DFT results

Pn-3m SiC2N4(110) on Im-3 IrSb3(110) by r2SCAN+rVV10 => minimum interfacial distance 3.24 Å
P-62m TaN(10-10) on Pmc21 AlInN2(100) [wurtzite (11-20)] by r2SCAN+rVV10 => minimum interfacial distance 2.20 Å, interfacial dipole energy 0.80 eV